A C atom (in C7H11NZr; bonded to H, 2 C and Zr; one of 5 alike) of the adsorbed product of the step O-H* + O-Zr(C5H5)(NMe2)2* → (O)2Zr(C5H5)(NMe2)* + HNMe2 (earlier: ZrCp(NMe2)3 binds at O-H and loses NMe2 as HNMe2) on hydroxylated (-111) face of monoclinic-phase ZrO2 bearing 4.5 bridging OH groups per square nanometer (coverage 0.75 per nm²) was studied in PBEsol ΔSCF on r2SCAN+rVV10 geometries (remark: its lab check passed, but had no case like this; the product may have lower forms), where its E_B(C 1s) (adsorbate-free surface E_vac = 0, calibrated to one experimental line) equals 289.09 eV.
A C atom (in a molecule with no bond to the surface; bonded to 3 H and C; one of 3 alike) of intact adsorbed (2,4-dimethylpentadienyl)(ethylcyclopentadienyl)ruthenium on β-Si3N4(0001) with 6.0 NH2 and 6.0 NH per nm² (coverage 0.67 per nm²) was studied in PBEsol ΔSCF on r2SCAN+rVV10 geometries (remark: its lab check passed, but had no case like this), where its E_B(C 1s) (adsorbate-free surface E_vac = 0, calibrated to one experimental line) equals 289.75 eV.
A C atom (bonded to 3 H and C; one of 2 alike) of intact adsorbed acetone on adsorbate-free Co (0001) facet (coverage 1.19 per nm²) was studied in RPBE ΔSCF on r2SCAN+rVV10 geometries, where its BE(C 1s) relative to the Fermi edge with single-line experimental calibration equals 284.51 eV.
Within PBEsol ΔSCF on r2SCAN+rVV10 geometries, a C atom (in a molecule with no bond to the surface; bonded to 2 H, O and C) of intact adsorbed SiMe3(OEt) on Ru(0001), with a quarter layer of O in hcp hollows (2×2) (coverage 0.99 per nm²) (remark: its lab check passed, but had no case like this) is found to have a BE(C 1s) relative to the Fermi edge with single-line experimental calibration of 286.20 eV.
Within HSE06 ΔSCF on r2SCAN+rVV10 geometries, a C atom (in a molecule with no bond to the surface; bonded to O and Ru; one of 3 alike) of intact adsorbed tricarbonyl(2,3-dimethylbutadiene)ruthenium on amorphous Al2O3 with 7.2 OH groups/nm² (coverage 0.90 per nm²) (remark: its lab check passed, but had no case like this; one small patch, and a learned potential made the glass; the surface is metastable, as it has a lower form) is found to have an E_B(C 1s) (adsorbate-free surface E_vac = 0, calibrated to one experimental line) of 293.30 eV.
Within r2SCAN ΔSCF on r2SCAN+rVV10 geometries, a C atom (bonded to H and 2 C, and to Mo of the surface; C-C 1.44 to 1.45 Å, C-surface Mo 2.61 Å) of intact adsorbed NiCp2 on adsorbate-free Mo (110) facet (coverage 0.89 per nm²) (remark: its lab check passed, but had no case like this; partly dissociated, with a bond stretched by over 18%; at best metastable, as a reacted form is lower) is found to have a BE(C 1s) relative to the Fermi edge with single-line experimental calibration of 284.45 eV.
Within r2SCAN ΔSCF on r2SCAN+rVV10 geometries, a C atom (in C3H7O; bonded to 3 H and C; one of 2 alike) of reacted iPrOH (split into C3H7O (on Ta) and H (on Ta)) on bare θ-TaN(0001), ending in Ta (coverage 1.12 per nm²) (remark: its lab check passed, but had no case like this; the surface is metastable, as it has a lower form; other products may be lower) is found to have a BE(C 1s) relative to the Fermi edge with single-line experimental calibration of 284.80 eV.
A C atom (bonded to 3 H and Ga; one of 3 alike) of intact adsorbed GaMe3 on pristine (101) facet of anatase TiO2 (coverage 0.86 per nm²) was studied in HSE06 ΔSCF on r2SCAN+rVV10 geometries (remark: its lab check passed, but had no case like this), where its E_B(C 1s) (adsorbate-free surface E_vac = 0, calibrated to one experimental line) equals 288.38 eV.
Within PBEsol ΔSCF on r2SCAN+rVV10 geometries, a C atom (in C5H9O2; bonded to 3 H and C; one of 2 alike) of reacted acetylacetone (enol) (turned into C5H9O2 (with H from the slab, on Si)) on α-cristobalite-phase SiO2(101) with 4.9 surface Si-H species per nm² (coverage 0.61 per nm²) (remark: its lab check passed, but had no case like this; other products may be lower) is found to have an E_B(C 1s) (adsorbate-free surface E_vac = 0, calibrated to one experimental line) of 290.00 eV.
A C atom (in a molecule with no bond to the surface; bonded to 2 H, C and S) of intact adsorbed HexSH on Si(100)-(2×1) slab with one OH at the same end of every dimer in a row and one H at the opposite end (coverage 0.85 per nm²) was studied in HSE06 ΔSCF on r2SCAN+rVV10 geometries (remark: its lab check passed, but had no case like this; the surface is metastable, as it has a lower form), where its E_B(C 1s) (adsorbate-free surface E_vac = 0, calibrated to one experimental line) equals 290.20 eV.
Within PBEsol ΔSCF on r2SCAN+rVV10 geometries, a C atom (bonded to 3 H and N; one of 4 alike) of intact adsorbed Mo(NtBu)2(NMe2)2 on hydroxylated monoclinic HfO2(-111) surface (2.3 terminal OH/nm², 2.3 bridging OH/nm²) (coverage 0.57 per nm²) (remark: its lab check passed, but had no case like this) is found to have an E_B(C 1s) (adsorbate-free surface E_vac = 0, calibrated to one experimental line) of 289.84 eV.
Within RPBE ΔSCF on r2SCAN+rVV10 geometries, a C atom (in C6H14N; bonded to H, N and 2 C; one of 2 alike) of the adsorbed product of the step SiH3(NiPr2) → SiH3* + NiPr2* on adsorbate-free Cu (111) facet (coverage 1.14 per nm²) (remark: its lab check passed, but had no case like this; the product may have lower forms) is found to have a BE(C 1s) relative to the Fermi edge with single-line experimental calibration of 285.08 eV.
Within r2SCAN ΔSCF on r2SCAN+rVV10 geometries, a C atom (bonded to 3 H, and to 3 Rh of the surface) of intact adsorbed CH3 on adsorbate-free Rh (111) facet (coverage 1.01 per nm²) is found to have a BE(C 1s) relative to the Fermi edge with single-line experimental calibration of 284.02 eV.
A C atom (in C6H18N3Si; bonded to 3 H and N; 5.1 Å above the adsorbate-free surface's top heavy atom; one of 5 alike) of reacted SiH(NMe2)3 (split into C6H18N3Si (on Ta) and H (on Ta)) on bare Ta(110) (coverage 0.81 per nm²) was studied in RPBE ΔSCF on r2SCAN+rVV10 geometries (remark: its lab check passed, but had no case like this; other products may be lower; the hole is probably overscreened in this small cell; a charge-transfer final state, so the main line may lie higher), where its BE(C 1s) relative to the Fermi edge with single-line experimental calibration equals 286.26 eV.
A C atom (in C2H6Al; bonded to 3 H and Al) of the adsorbed product of the step AlHMe2 → AlMe2* + H* on adsorbate-free Ir (111) facet (coverage 0.98 per nm²) was studied in RPBE ΔSCF on r2SCAN+rVV10 geometries (remark: its lab check passed, but had no case like this; the product may have lower forms), where its BE(C 1s) relative to the Fermi edge with single-line experimental calibration equals 283.36 eV.
A C atom (in CO; bonded to O, and to Al of the surface) of the adsorbed product of the step Ni(CO)4 → Ni(CO)3* + CO* on adsorbate-free Al (111) facet (coverage 0.91 per nm²) was studied in r2SCAN ΔSCF on r2SCAN+rVV10 geometries (remark: its lab check passed, but had no case like this; the product may have lower forms), where its BE(C 1s) relative to the Fermi edge with single-line experimental calibration equals 285.75 eV.